First-principles data

r²SCAN run on Heusler Fe2TiSn, nonmagnetic calculation finished: crystallographic density Dx = 8.60 g/cm³, E_coh per atom = 4.39 eV atom⁻¹
r²SCAN run on Li8SiO6 [P63cm] finished: crystallographic density Dx = 2.24 g/cm³, energy above the convex hull of competing phases = -5 meV atom⁻¹, E_coh per atom = 4.62 eV atom⁻¹
r²SCAN run on K2TcH9 [R32] finished: crystallographic density Dx = 1.79 g/cm³, energy above the convex hull of competing phases = 20 meV atom⁻¹, E_coh per atom = 2.68 eV atom⁻¹
GGA-PBE run on Pb5V2O10 [P1] finished: crystallographic density Dx = 6.43 g/cm³, energy above the convex hull of competing phases = 45 meV atom⁻¹, E_coh per atom = 5.01 eV atom⁻¹
r2SCAN+U+rVV10 run on spinel CoCr2O4 [Fd-3m] finished: crystallographic density Dx = 5.22 g/cm³, energy above the convex hull of competing phases = -72 meV atom⁻¹ [experiment: density 5.14 g/cm³ (cubic)]
r²SCAN run on NaVO3 [C2/c], nonmagnetic calculation finished: crystallographic density Dx = 3.47 g/cm³, E_coh per atom = 5.20 eV atom⁻¹ [experiment: NaVO3 (β, metamunirite, Pnma): density 2.92 g/cm³ (calculated from unit cell, X-ray)]
r2SCAN+U run on FeVO3 [R3c] finished: crystallographic density Dx = 5.06 g/cm³
r2SCAN+U+rVV10 run on KMnF4 [C2/m] finished: crystallographic density Dx = 3.22 g/cm³
r²SCAN run on La2Al2Si [Cmcm] finished: crystallographic density Dx = 4.63 g/cm³, E_coh per atom = 4.60 eV atom⁻¹, Fermi-level density of states = 0.40 per eV per atom
r²SCAN run on Li2BeO2 [P21/c] finished: crystallographic density Dx = 2.37 g/cm³, E_coh per atom = 4.91 eV atom⁻¹
r²SCAN run on K2MnO2 [C2221] finished: crystallographic density Dx = 3.12 g/cm³, energy above the convex hull of competing phases = 97 meV atom⁻¹, E_coh per atom = 3.66 eV atom⁻¹
r2SCAN+rVV10 run on C5H11N [P21/c] finished: crystallographic density Dx = 1.12 g/cm³, energy above the convex hull of competing phases = 78 meV atom⁻¹, E_coh per atom = 4.22 eV atom⁻¹
GGA-PBE run on NdB6 [Pm-3m] finished: crystallographic density Dx = 4.91 g/cm³, energy above the convex hull of competing phases = -71 meV atom⁻¹, Fermi-level density of states = 0.11 per eV per atom [experiment: density 4.95 g/cm³ (cubic, theoretical density)]
r2SCAN+rVV10 run on BaBiAlS4 [P21/c] finished: crystallographic density Dx = 4.59 g/cm³, energy above the convex hull of competing phases = 47 meV atom⁻¹, E_coh per atom = 4.34 eV atom⁻¹
r²SCAN run on breathing pyrochlore CuInCr4S8 finished: crystallographic density Dx = 4.18 g/cm³, energy above the convex hull of competing phases = -42 meV atom⁻¹, E_coh per atom = 4.11 eV atom⁻¹
r²SCAN run on Ti4PdCd [P4/mmm] finished: crystallographic density Dx = 6.65 g/cm³, energy above the convex hull of competing phases = 20 meV atom⁻¹, E_coh per atom = 4.23 eV atom⁻¹, Fermi-level density of states = 0.70 per eV per atom
r2SCAN+U run on Mg6FeO8 [Fm-3m] finished: crystallographic density Dx = 3.76 g/cm³, energy above the convex hull of competing phases = 18 meV atom⁻¹
BEEF-vdW run on CsKNaSb [R3m] finished: crystallographic density Dx = 3.04 g/cm³
r2SCAN+U run on Sr4MnO5 [R3m] finished: crystallographic density Dx = 4.85 g/cm³
r²SCAN run on Ca7FeTe8 [P3m1] finished: crystallographic density Dx = 4.40 g/cm³, energy above the convex hull of competing phases = 63 meV atom⁻¹, E_coh per atom = 3.98 eV atom⁻¹
r²SCAN run on KNb4O6 [P4/mmm] finished: crystallographic density Dx = 5.93 g/cm³, energy above the convex hull of competing phases = -12 meV atom⁻¹, E_coh per atom = 6.45 eV atom⁻¹, Fermi-level density of states = 0.26 per eV per atom
GGA-PBE run on GdScO3 [Pnma] finished: crystallographic density Dx = 6.52 g/cm³, energy above the convex hull of competing phases = 16 meV atom⁻¹, E_coh per atom = 6.93 eV atom⁻¹ [experiment: density 6.638 g/cm³ (perovskite, from unit-cell volume)]
r2SCAN+rVV10 run on RbLu2F7 [Pmmn] finished: crystallographic density Dx = 7.41 g/cm³, energy above the convex hull of competing phases = 84 meV atom⁻¹, E_coh per atom = 5.74 eV atom⁻¹
r²SCAN run on Tl3NbSe4 [I-43m] finished: crystallographic density Dx = 6.73 g/cm³, energy above the convex hull of competing phases = -64 meV atom⁻¹, E_coh per atom = 3.56 eV atom⁻¹